Within r²SCAN+rVV10, monolayer AlInSe₃ in the α-In₂Se₃ structure with atomic sequence Se–Al–Se–In–Se from bottom to top (fixed-cell uniform reversal beginning at 4-fold metal down, 6-fold up, s measured as path length over all atoms, polar form with bottom 4-fold metal) (remark: not checked against measurements) is found to have a central-anion displacement above the metal mid-height at s = 2.45 Å of -0.10 Å, a central-anion displacement above the metal mid-height at s = 2.84 Å of -0.22 Å, a central-anion displacement above the metal mid-height at s = 3.25 Å of -0.32 Å, a central-anion displacement above the metal mid-height at s = 3.64 Å of -0.40 Å, a central-anion displacement above the metal mid-height at s = 4 Å of -0.46 Å and a central-anion displacement above the metal mid-height at s = 4.36 Å of -0.49 Å.